formula & space group & system & functional & result \\
\hline
monoclinic Ni1 O4 W1 & P2/c & (001) slab, 7.4-Å-thick slab & PBE+U & largest spin moment on one atom 1.788 μB \\
trigonal Bi3 Se1 Te2 & P3m1 & - & PBE+D3(BJ) & calculated gap between filled and empty levels 0.118 eV \\
Ge7SnSi2 & Imm2 & - & PBEsol & volume 23.4 Å³/atom \\
orthorhombic Mo2 Si6 W1 & C222 & (001) slab, 6.6-Å-thick slab & SCAN & work function 4.27 eV \\